We ran r2SCAN+D3(BJ) on RbCd2BO3Cl2 (R32) and found that its computed band gap is 3.05 eV.